When an O atom (bonded to H and C; donating an H bond to O) of intact adsorbed acetic acid on a-Ta2O5 (4.7 OH/nm²) (coverage 0.79 per nm²) is calculated with HSE06 ΔSCF on r²SCAN+rVV10 geometries (remark: not checked against measurements; one small patch, and a learned potential made the glass; the surface is metastable, as it has a lower form; at best metastable, as a reacted form is lower), the ΔBE(O 1s) vs. O bonded to H and C in AcOH(g) is -1.44 eV.

When an O atom (neighbours Ga at 1.80 Å (which has 4 O), Ga at 1.95 Å (5 O), In at 2.14 Å (5 O); 2.65 Å from the defect) at interstitial H (charge -1; as H on metal; nearest metals In at 1.9 Å, In at 1.9 Å, In at 2.8 Å, Ga at 3.0 Å and Ga at 3.1 Å) in amorphous In-Ga-Zn-O (In:Ga:Zn = 2:3:1) is calculated with r²SCAN ΔSCF (remark: not checked against measurements; a learned potential made the glass; usually not the lowest form at this charge; includes a lasting rearrangement of the glass; without the cell's charged background, about 0.2 eV higher per unit of positive charge), the O 1s BE shift vs. mean O BE of the defect-free film is -1.00 eV.

We ran r²SCAN ΔSCF on an O atom (of a hydroxyl; neighbours Ga at 1.94 Å (which has 4 O), Ga at 2.04 Å (6 O), In at 2.46 Å (3 O); H at 0.982 Å; 0.98 Å from the defect) at interstitial H (charge -1; as a hydroxyl; nearest metals Ga at 2.5 Å, Ga at 2.6 Å, In at 2.9 Å, In at 3.1 Å and Ga at 3.3 Å) in amorphous In-Ga-O with In:Ga = 1:2 (remark: a learned potential made the glass; it may ionize in a larger cell; metals trap two of the electrons, and in HSE06 such forms are almost never as stable as charge +1; without the cell's charged background, about 0.2 eV higher per unit of positive charge) and found that its O 1s BE shift vs. mean O BE of the defect-free film is 1.52 eV.

We ran r²SCAN ΔSCF on HSE06 geometries on an O atom (bonded to 2 Al at 1.69 to 1.82 Å and 1 Ga at 1.84 Å; 3.2 Å from the defect's centre; 0.1 Å into the amorphous Al2O3 from the interface) at an O vacancy with added F (charge +1; 0.7 Å into the amorphous Al2O3 from the interface) in a stack of amorphous Al2O3/amorphous InGaZnO4 heterostructure (remark: atoms' shifts narrowly missed their lab check; one small model of the interface; includes a wider rearrangement of the stack) and found that its O 1s binding energy shift with respect to the same atom without the defect is 0.79 eV.

We ran r²SCAN ΔSCF on HSE06 geometries on an O atom (bonded to 1 B at 1.35 Å and 1 Si at 1.60 Å with an angle of 151°; bonded to the added B; 4.2 Å into the amorphous SiO2 from the interface) at a Si dangling bond (backed by three O) with B in place of the Si (charge 0; 4.1 Å into the amorphous SiO2 from the interface) in a stack of SiO2 on Si0.75Ge0.25(110) strained to Si (remark: atoms' shifts narrowly missed their lab check; one small model of the interface) and found that its O 1s XPS peak shift toward higher binding energy from the average position inside the amorphous SiO2 before the defect is introduced is 0.02 eV.

We ran PBEsol ΔSCF on r²SCAN geometries on the Sc-Cl pair (Sc_Zr–Cl_O) in monoclinic zirconia (P21/c, no. 14) (charge +2, on the O site with 3 Zr at 2.05 to 2.16 Å, atom: O with 1 Cl at 1.73 Å, 2 Zr at 2.20 to 2.39 Å and 1 Sc at 2.34 Å, 1.7 Å from the defect) (remark: such values missed their lab check) and found that its O 1s XPS chemical shift vs. the equivalent site in the defect-free crystal is 2.07 eV and its O 1s XPS chemical shift vs. the mean of all oxygen sites in the defect-free crystal is 1.85 eV.

We ran r²SCAN ΔSCF on an O atom (neighbours Zn at 1.83 Å (which has 4 O), Ga at 1.83 Å (4 O), Zn at 1.92 Å (4 O); 2.37 Å from the defect) at an O vacancy with one H 2.6 Å away (charge -1; as H on metal; the missing O was bonded to 1 Ga and 3 Zn; the metals nearest to the vacant site are Ga at 1.5 Å, Zn at 1.7 Å, Zn at 1.8 Å, Zn at 3.0 Å and Ga at 3.3 Å) in amorphous In-Ga-Zn-O (In:Ga:Zn = 1:3:2) (remark: not checked against measurements; a learned potential made the glass; metals trap two of the electrons, and in HSE06 such forms are almost never as stable as charge +1; without the cell's charged background, about 0.2 eV higher per unit of positive charge) and found that its O 1s BE shift vs. mean O BE of the defect-free film is -0.76 eV.

We ran LAK ΔSCF on r²SCAN geometries on an O atom (bonded to 2 Hf at 2.03 to 2.05 Å and 1 Zr at 2.23 Å; 2.8 Å from the defect's centre; 4.2 Å into the orthorhombic Hf0.5Zr0.5O2 from the electrode's outer plane that the polarization points towards) at Al on Zr's site (2.8 Å into the orthorhombic Hf0.5Zr0.5O2 from the electrode's outer plane that the polarization points towards) in a stack of orthorhombic Hf0.5Zr0.5O2 sandwiched between two TiN(111) electrodes (remark: atoms' shifts narrowly missed their lab check; one small model of the interface; the stack's own moments are left out; the shift's zero is unsure by a few tenths of an eV) and found that its ΔBE O 1s vs. the mean reference line at 3 to 5.5 Å from the metal in pristine o-Hf0.5Zr0.5O2 is -0.38 eV.